{"formula": "GaN (gallium nitride)", "case": "v(Ga)–Cd(Ga) center, total magnetic moment 2 μB for q = -2 and 1 μB for q = -3", "xc": "HISS", "remark": "the pair isn't bound at some charges; such values missed their lab check", "relaxation energy (charge -2, from the geometry of charge -3) [eV]": 0.69, "Huang Rhys factor (charge -2, from the geometry of charge -3)": 16, "effective phonon energy (charge -2, along the -2/-3 configuration coordinate) [meV]": 38, "relaxation energy (charge -3, from the geometry of charge -2) [eV]": 0.74, "Huang Rhys factor (charge -3, from the geometry of charge -2)": 16, "effective phonon energy (charge -3, along the -2/-3 configuration coordinate) [meV]": 41}
{"formula": "GaP (F-43m) with C on 3.12% of the P sites (7.7×10²⁰ cm⁻³)", "case": "periodic array of neutral dopants, at the undoped r2SCAN lattice, no spin-orbit coupling", "xc": "HSE06 on r2SCAN geometries", "remark": "this method missed its lab check", "optical effective mass (undoped host with as many holes in rigid bands) [m_e]": 0.451, "unscreened plasma energy (undoped host with as many holes in rigid bands) [eV]": 1.54}
{"formula": "a single Ta adatom on Au(111) under 1.5% of biaxial tension", "xc": "transition-state theory on PBEsol", "remark": "not checked against measurements; the adatom is metastable, as it's lower once it enters or rearranges the surface; the prefactor is assumed, and may be tenfold off", "rate per path of exchange with a surface atom (25 °C) [s⁻¹]": 9e+08, "rate per path of exchange with a surface atom (100 °C) [s⁻¹]": 6.7e+09, "rate per path of exchange with a surface atom (250 °C) [s⁻¹]": 7.1e+10, "rate per path of exchange with a surface atom (400 °C) [s⁻¹]": 2.8e+11}
{"formula": "amorphous In-Zn-O with In:Zn = 1:2", "case": "O atom (bonded to 1 In and 3 Zn; 3.62 Å from the defect) at an O vacancy holding one H (charge -1; as H on metal; the missing O was bonded to 4 Zn; nearest metals Zn at 1.8 Å, Zn at 1.8 Å, Zn at 2.0 Å, Zn at 2.1 Å and Zn at 2.9 Å)", "xc": "HSE06 on r2SCAN geometries", "remark": "such values missed their lab check; a learned potential made the glass; it may ionize in a larger cell; metals trap two of the electrons, and in HSE06 such forms are almost never as stable as charge +1", "quadrupole coupling C_Q of ¹⁷O [MHz]": 3.00}
{"formula": "clean InP(110) slab", "case": "etch step *PH2 + *PH → *P + PH3(g) (PH3 forming from PH2 and a neighbouring PH; once the site has reacted with 3 HBr), surface unit cell of 1.47 nm²", "xc": "RPBE//r2SCAN+rVV10", "remark": "not checked against measurements; a better way to the gas may need less; a higher saddle may lie on the way; other bonds change too; the initial surface may have a lower form; the reference surface relaxed to a lower form; the saddle covers only a later part of the step", "overall barrier (largest rise from any state to a later one, desorption included) [eV]": 1.10}
{"formula": "inward diffusion of F at the Al-terminated θ-CuAl2(001) surface", "case": "1.4 F atoms/nm², from its most stable site on the surface to that up to 2.15 Å deep", "xc": "RPBE on rescaled rev-vdW-DF2 geometries", "remark": "not checked against measurements; not fully relaxed", "overall barrier (without zero-point energy) [eV]": 2.40}
{"formula": "zinc-blende Si0.5Ge0.5", "case": "F(i)–P(Si) center, an ordered alloy, charge 0, Cs symmetry, local vibrational mode: the 3rd highest of 7, in a phonon gap", "xc": "PBEsol at r2SCAN's lattice", "remark": "its lab check passed, but had no case like this", "harmonic wavenumber (64-site cell, one k-point) [cm-1]": 321}
{"formula": "amorphous In-Ga-Zn-O (In:Ga:Zn = 2:1:1)", "case": "O atom (neighbours Ga at 1.88 Å (which has 4 O), Zn at 1.96 Å (4 O), In at 2.09 Å (4 O)), defect-free, melt-quenched sample 5, broadened by 1 eV, energy scale aligned to the experimental peak of ZnO", "xc": "r2SCAN with half a core hole", "remark": "such values missed their lab check; a learned potential made the glass", "onset of the O K-edge absorption (where the cross-section reaches 0.25 Mb) [eV]": 531.60, "centroid of the O K-edge absorption (over 528 to 548 eV) [eV]": 538.63, "peak energy of the O K-edge absorption (1st of 3 peaks) [eV]": 533.1, "peak energy of the O K-edge absorption (2nd of 3 peaks) [eV]": 536.4, "peak energy of the O K-edge absorption (3rd of 3 peaks) [eV]": 538.7}
{"formula": "isolated slab with 6 metal-atom layers built from bulk ferroelectric Pca21 HfO2 in the (111) orientation", "case": "polar axis c, with 1 × (OH⁻ added on the positive face and H⁺ added on the negative face), doped with 1 Ti for Hf per 45 Å² cell, dopants in the outermost cation layer at the polarization's positive face", "xc": "r2SCAN on r2SCAN+rVV10 geometries", "remark": "not checked against measurements", "solution energy (taking up rutile TiO2 and giving off monoclinic HfO2) [eV per Ti]": 0.016}
{"formula": "aqueous cleavage of the Si-P bond of SiH2(OH)-PH2 (a cluster model of phosphorus-doped silicon) by F⁻ with NH4⁺", "case": "extra explicit H2O: 3, etchant: 1 mol/L, preassociated, mechanism: associative", "xc": "r2SCAN-D4/SMD//B3LYP-D4", "remark": "this method missed its lab check", "Gibbs energy of the reactant complex relative to the separated reactants (25 °C) [kJ/mol]": 12.5, "Gibbs energy of the first transition state relative to the separated reactants (Si-F forms, 25 °C) [kJ/mol]": 37.7, "Gibbs energy of the first intermediate relative to the separated reactants (adduct, 25 °C) [kJ/mol]": 29.6, "Gibbs energy of the second transition state relative to the separated reactants (Si-P breaks, 25 °C) [kJ/mol]": 43.2, "Gibbs energy of the second intermediate relative to the separated reactants (with the bond broken and a new group on the center, 25 °C) [kJ/mol]": 21.4, "Gibbs energy of the product complex relative to the separated reactants (25 °C) [kJ/mol]": -49.5}
{"formula": "GeSe2 with an amorphous structure", "case": "one N2 molecule, min.-energy site, 1 cell, d(center–nearest atom) = 3.3 Å in pristine glass, min. contact d(N···Se) = 3.42 Å", "xc": "r2SCAN+rVV10", "remark": "not checked against measurements; a learned potential made the glass", "solution energy (from the free gas, negative if bound) [eV]": -0.20, "zero-point correction to the solution energy [eV]": 0.03}
{"formula": "AlAs (aluminum arsenide)", "sg": "F-43m, No. 216", "case": "biaxial tension, εxx = εyy, σzz = 0, z ⊥ (111)", "xc": "DFT-r2SCAN", "distance between the Al-As neighbours that the load stretches most (at 22% biaxial strain) [Å]": 2.891, "distance between the Al-As neighbours that the load stretches most (at 24% biaxial strain) [Å]": 2.935, "distance between the Al-As neighbours that the load stretches most (at 26% biaxial strain) [Å]": 2.978}
{"formula": "OC(O)CFO(a) → CFC(O)O(a) + O(a) on the Ir(100) facet", "xc": "optB88-vdW//rev-vdW-DF2", "remark": "the same calculation in rev-vdW-DF2 missed its lab check", "activation barrier from the adsorbed reactant [eV]": 0.83}
{"formula": "H2O on C2H5-precovered Ru(10-15) (5.9 C2H5/nm²)", "case": "1.35 nm² surface supercell", "xc": "rev-vdW-DF2", "remark": "the layer has a lower arrangement that the search missed; the search may have missed a lower arrangement of the layer", "net Bader charge on the adsorbate [e]": -0.06, "work function change on adsorption [eV]": 0.05, "highest harmonic wavenumber of the adsorbate [cm-1]": 3695}
{"formula": "RuTi", "sg": "Pm-3m, No. 221", "case": "cadmium diffusion via vacancies, substitutional on the Ru site, paired with a Ru vacancy, chemical potentials limited by the elemental phases or spontaneous vacancy formation, competing compounds neglected", "xc": "PBEsol on r2SCAN geometries", "remark": "the same calculation in r2SCAN missed its lab check; an upper bound; diffusion in real samples may be far faster", "activation energy of diffusion with equilibrium vacancies (Ru-rich) [eV]": 6.62, "activation energy of diffusion with equilibrium vacancies (Ti-rich) [eV]": 5.11}
{"formula": "gaseous SiF(SH)", "case": "name: fluoro(sulfanyl)silicon", "xc": "binary-encounter-Bethe (BEB) theory on G0W0 levels//ωB97X-D3(BJ)", "remark": "not checked against measurements", "electron energy at the peak of the ionization cross section [eV]": 69}
{"formula": "ZB ZnS(110) at a coverage of 1 H2S per top-layer Zn (2/3 as H2S*, 1/3 as SH* + H*)", "case": "band of the S-H stretch of hydrogen-bonded SH2 bonded to Zn (the higher in wavenumber of 2 such; one mode per cell), 1.2 nm² supercell", "xc": "rev-vdW-DF2", "mean length of the stretching bonds [Å]": 1.390}
{"formula": "SiMe3Cl adsorbed on fluorinated wurtzite ZnO(0001), with 5.6 bridging F per nm²", "case": "coverage 0.92 per nm², intact", "xc": "ωB97M-V//r2SCAN+rVV10", "remark": "not checked against measurements; the slab has an unscreened polarization field; at best metastable, as a reacted form is lower in r2SCAN+rVV10; a bond of the surface opens", "adsorption energy (negative if bound) [eV]": -0.97}
{"formula": "amorphous-state GaF3", "case": "ligand transfer F* + TiCl4 → Cl* + TiFCl3, which hands Cl to a top Ga atom (originally bonded to 5 F), surface unit cell of 1.39 nm²", "xc": "r2SCAN+rVV10", "remark": "one site of one small amorphous model; the saddle may be that of another motion", "Cl-Ga distance at the transition state (a bond that the reaction forms) [Å]": 2.14, "Ti-F distance at the transition state (a bond that the reaction forms) [Å]": 1.93, "Ti-Cl distance at the transition state (a bond that the reaction breaks) [Å]": 3.27, "F-Ga distance at the transition state (a bond that the reaction breaks) [Å]": 1.96, "lower bound on the transition state's imaginary frequency [cm-1]": 38}
{"formula": "F-terminated Si(111) (one F per top Si atom) with 5.2 F per nm² additionally adsorbed", "case": "removal of one surface atom as SiF4(g), surface unit cell of 1.15 nm²", "xc": "RPBE//r2SCAN+rVV10", "remark": "not checked against measurements; a rebuilt layer, which a real surface needn't reach; an upper bound", "removal energy (at the easiest site found, with any ligands taken from the surface) [eV]": 0.63}
{"formula": "Sb on Zr's site in amorphous ZrB2", "case": "mean over sites", "xc": "PBEsol on r2SCAN geometries", "remark": "not checked against measurements; a learned potential made the glass", "substitution energy (against bulk Sb and bulk Zr) [eV]": 3.87}
{"formula": "monoclinic zirconia", "case": "Si(Zr)–Ge(Zr) center, q = 0", "xc": "DFT-r2SCAN", "remark": "such values missed their lab check", "initial-state O 1s binding-energy shift from the perfect crystal (one atom 2.9 Å from the defect's centre, the higher in value of 2 sorts there) [eV]": 0.42, "initial-state O 1s binding-energy shift from the perfect crystal (one atom 3.2 Å from the defect's centre) [eV]": -0.42, "initial-state O 1s binding-energy shift from the perfect crystal (one atom 3.5 Å from the defect's centre, the lower in value of 2 sorts there) [eV]": -0.65, "initial-state O 1s binding-energy shift from the perfect crystal (one atom 3.5 Å from the defect's centre, the higher in value of 2 sorts there) [eV]": 0.49, "initial-state O 1s binding-energy shift from the perfect crystal (one atom 3.7 Å from the defect's centre) [eV]": 0.43, "initial-state O 1s binding-energy shift from the perfect crystal (one atom 4.3 Å from the defect's centre) [eV]": -0.67}
{"formula": "HfO2(-111) (monoclinic, fluorinated, 18.3 F/nm²)", "case": "one impact of a neutral 50 eV Xe atom, normal incidence, impact parameter 1.14 Å to F (1.0 Å above the top) and 1.30 Å to Hf (0.5 Å below the top), slab at 0 K", "xc": "PBEsol on r2SCAN geometries", "remark": "not checked against measurements; one trajectory, not a mean", "lasting energy change (of the relaxed slab and whatever left it, at rest, over the untouched slab and the free projectile) [eV]": 3.27}
{"formula": "H_i in a-In-W-O (In:W = 14:1)", "case": "simulation cell of 156 atoms, sample ID 3, Fermi level at the conduction band bottom, energies vs. ½H2", "xc": "DFT-HSE06", "remark": "a learned potential made the glass; the activation energy is too high, to judge by measurements on In-Ga-Zn oxides", "lowest formation energy plus long-range migration barrier (charge +1) [eV]": -0.20}
{"formula": "wurtzite-type ZnO containing Ge at 2.08% of cation sites and charge-balancing cation vacancies at 2.08% of cation sites", "case": "stress-free, Zn46GeO48 SQS supercell, one configuration", "xc": "DFT-PBEsol", "remark": "not checked against measurements", "lattice constant a [Å]": 3.232, "lattice constant c [Å]": 5.209}
{"formula": "MgO", "sg": "Fm-3m", "case": "B on Mg's site next to Na on Mg's site, in its lowest form at each charge", "xc": "DFT-r2SCAN", "remark": "not checked against measurements", "transition level above valence band (0/-1) [eV]": 5.38, "pressure coefficient of the transition level's height above the valence band (0/-1) [meV/GPa]": 3, "pressure coefficient of the transition level's depth below the conduction band (0/-1) [meV/GPa]": 58}
{"formula": "(0001)-oriented β-Si3N4 with 6.0 NH2 and 6.0 NH surface species per nm²", "case": "band of the antisymmetric N-H stretch of hydrogen-bonded NH2 bonded to Si (one mode per cell) at the reacting site after the step N-H* + Ru(EtCp)(dmpd) → N-Ru(EtCp)* + Hdmpd (dmpd = 2,4-dimethylpentadienyl), 1.5 nm² supercell", "xc": "DFT-PBEsol", "remark": "the product may have lower forms", "mean length of the stretching bonds [Å]": 1.026}
{"formula": "WOCl4* dissociation into WCl4* and O* on the Si-terminated (112) surface of tetragonal WSi2 with 18.5 preadsorbed W atoms per nm²", "case": "1.24 nm² surface supercell", "xc": "optB88-vdW//rev-vdW-DF2", "remark": "the same calculation in rev-vdW-DF2 missed its lab check on clean surfaces' barriers; an adsorbed state may be short-lived; it may split as it lands; the barrier may be far too high, as the path may not begin at the reactant's lowest pose; the saddle has no imaginary mode on a rigid slab; the layer is metastable; further bonds break past the saddle", "activation barrier from the adsorbed reactant [eV]": 0.64}
{"formula": "MoP (molybdenum phosphide)", "sg": "P-6m2, No. 187", "case": "cleavage along the (11-20) plane, WC-type structure, cut between atomic planes 1.62 Å apart, with Mo and P outermost on both sides, reconstructed in a cell of 3.18 × 11.21 Å", "xc": "r2SCAN+rVV10 on r2SCAN geometries", "remark": "not checked against measurements; r2SCAN probably overstates the clean faces' magnetism; may depend on the slab's thickness", "relaxed work of separation (both faces together, for the lowest structure found in r2SCAN) [J/m²]": 5.42}
{"formula": "HfSi2", "sg": "Cmcm", "case": "C49 structure, axes c < a < b, in shear on (010) along [100], other stresses relaxed", "xc": "DFT-r2SCAN", "shear modulus (at small strain) [GPa]": 119}
{"formula": "hexagonal lanthanum oxide", "sg": "P-3m1, No. 164", "case": "Hf(La)–F(O) center, charge +2, on the O site with 6 La at 2.73 Å, atom: O with 1 Hf at 2.20 Å, 4 La at 2.60 to 2.80 Å and 2 O at 2.72 to 2.80 Å, 2.2 Å from the defect", "xc": "HSE06 ΔSCF on r2SCAN geometries", "remark": "such values missed their lab check", "core-level O 1s binding-energy shift (relative to the same site in the perfect crystal) [eV]": 0.45, "core-level O 1s binding-energy shift (relative to the mean over O's sites in the perfect crystal) [eV]": 0.19}
{"formula": "reaction MoH2(EtCp)2* → MoH(EtCp)2* + H* on Mo(110) precovered with 9.1 O per nm²", "case": "1.75 nm² surface supercell", "xc": "r2SCAN+rVV10//rev-vdW-DF2", "remark": "the same calculation in rev-vdW-DF2 missed its lab check on clean surfaces' barriers", "energy of the transition state relative to the gas-phase reactant [eV]": -3.69, "energy of the transition state less that on the clean surface, both relative to the gas [eV]": 1.35}